PBEsol on rescaled r2SCAN geometries run on Hf1 O2 [Pca21], decohesion between adjacent (100) planes, polar orthorhombic structure, axes b < c < a, cut between atomic planes 0.17 Å apart, with O outermost on both sides (remark: not checked against measurements) finished: sum of the unrelaxed surface energies of the two cleavage faces (γ1 + γ2) = 4.65 J/m2, ideal cleavage strength (rigid separation, estimated at the opening where the r2SCAN stress peaks) = 37.9 GPa
r²SCAN run on Li1 O3 Ta1 [R3c], decohesion between adjacent (10-11) planes, LiNbO3-type structure, a corrugated cut whose sides interlock by 0.60 Å, with O outermost on both sides (remark: not checked against measurements; may depend on the slab's thickness; this cut was chosen for its relaxed work, and a flat one may break fewer bonds) finished: sum of the unrelaxed surface energies of the two cleavage faces (γ1 + γ2) = 6.02 J/m2, unrelaxed work of separation per bond broken = 1.17 eV
r²SCAN run on Cd [P63/mmc], decohesion between adjacent (10-10) planes, cut between atomic planes 1.71 Å apart (remark: not checked against measurements) finished: sum of the unrelaxed surface energies of the two cleavage faces (γ1 + γ2) = 1.374 J/m2, maximum traction under rigid separation = 9.52 GPa, crack opening at the maximum of the traction–separation curve = 0.51 Å, unrelaxed work of separation per bond broken = 0.25 eV
PBEsol on rescaled r2SCAN geometries run on Al2 Cu1 [I4/mcm], decohesion between adjacent (100) planes, C16 structure, a cut that shares one atomic plane's atoms between the two sides, with Al outermost on both sides (remark: not checked against measurements; this cut was chosen for its relaxed work, and a flat one may break fewer bonds) finished: sum of the unrelaxed surface energies of the two cleavage faces (γ1 + γ2) = 3.45 J/m2, ideal cleavage strength (rigid separation, estimated at the opening where the r2SCAN stress peaks) = 18.9 GPa